Simulation summary

Sc$_3$Al$_3$C$_2$O$_5$ in P6$_3$/mmc, hexagonal by r2SCAN shifted to the HSE06 gap -> calculated optical absorption onset relative to E$_g$ 1.64 eV, photon energy at which the direct absorption coefficient reaches 10 μm⁻¹ 2.89 eV, direct-transition absorption coefficient α(589 nm) 0.00 per μm, ideal PCE at 0.5 μm absorber thickness (direct transitions only) 3.5 %
SrAg$_2$GeSeS$_3$ in P1, triclinic by r2SCAN shifted to the HSE06 gap -> calculated optical absorption onset relative to E$_g$ 1.36 eV, photon energy at which the direct absorption coefficient reaches 10 μm⁻¹ 3.27 eV, direct-transition absorption coefficient α(589 nm) 0.28 per μm, ideal PCE at 0.5 μm absorber thickness (direct transitions only) 8.0 %
CaGe$_3$Se$_4$ in Pm, monoclinic by r2SCAN shifted to the HSE06 gap -> calculated optical absorption onset relative to E$_g$ 0.08 eV, photon energy at which the direct absorption coefficient reaches 10 μm⁻¹ 1.58 eV, direct-transition absorption coefficient α(589 nm) 21 per μm, ideal PCE at 0.5 μm absorber thickness (direct transitions only) 28.5 %
MgCdTe$_2$ (magnesium cadmium telluride) in Amm2, orthorhombic by r2SCAN+rVV10 shifted to the HSE06 gap -> calculated optical absorption onset relative to E$_g$ 0.12 eV, photon energy at which the direct absorption coefficient reaches 10 μm⁻¹ 3.31 eV, direct-transition absorption coefficient α(589 nm) 0.00 per μm, ideal PCE at 0.5 μm absorber thickness (direct transitions only) 14.8 %